First-principles data

| Compound | Space group | System | Functional | Proportion of lattice thermal conductivity due to interband phonon tunnelling at 300 K (Boltzmann transport, machine-learned interatomic potential) [%] | 4-phonon scattering normalised by total scattering for heat-transporting modes at 300 K (phonon Boltzmann equation, MLFF) [%] | Λ at κ_cum/κL = 0.5 (MLP-based phonon BTE, 300 K) [nm] | Lattice thermal conductivity along the a axis at 300 K from the Boltzmann transport equation with a machine learning interatomic potential [W/m-K] | MLIP-BTE κl ∥ b at 300 K [W/m-K] | Lattice thermal conductivity along the c axis at 300 K (BTE, MLIP) [W/m-K] |
|---|---|---|---|---|---|---|---|---|---|
| Al2SnTe | I-42d | temperature: 300 | Boltzmann equation in PET-MAD, on a structure that the potential relaxed and DFT didn't | 0.53 | 11.3 | 170.3 | 19.29 | 19.29 | 17.71 |
| CuPdO2 | Pmmm | temperature: 300 | Boltzmann equation in PET-MAD, on a structure that the potential relaxed and DFT didn't | 0.29 | 8.0 | 70.8 | 31.72 | 58.35 | 34.76 |
| Cs2Rb2Mg3Br2Cl8 | Cmce | temperature: 300 | Boltzmann equation in PET-MAD, on a structure that the potential relaxed and DFT didn't | 49.79 | 17.7 | 5.6 | 0.48 | 0.28 | 0.49 |
| CaAl4ON4 | R3m | temperature: 300 | Boltzmann equation in PET-MAD, on a structure that the potential relaxed and DFT didn't | 0.00 | 3.0 | 65.0 | 73.38 | 73.38 | 29.71 |